Simulation summary

| Compound | Symmetry | Case | Theory | Remark | Surface energy [J/m²] | lab value |
|---|---|---|---|---|---|---|
| moganite (SiO2) | C2/c | (001) surface, 3.4 Å film | TPSS | doubtful: it includes the strain energy of another functional's geometry | 0.79 | SiO2 (phase not stated): mean surface energy 0.287 J/m² |